Computed values

We ran DD-RSH-CAM on an As atom occupying an O lattice site in triclinic ordered Hf0.5Zr0.5O2 [P-1, triclinic] (ordered alloy, Wyckoff 2i, site environment 1 Hf + 2 Zr + 1 O, d_avg = 2.20 Å) and found that its d_min(As–Hf), q = -1 is 2.47 Å and its displacement of As from the lattice site in charge state -1 is 1.00 Å.